CsNaLiTaS4 (I-4), at 1 GPa / r²SCAN / static dielectric constant 7.4
Na2BeGeSeS3 (P1) / PBEsol / static dielectric constant 9.8
NaGaSTe (Cc) / PBEsol / static dielectric constant 10.5
In2SbGaAlAs5 (Cm) / r²SCAN (remark: doubtful) / static dielectric constant 18.6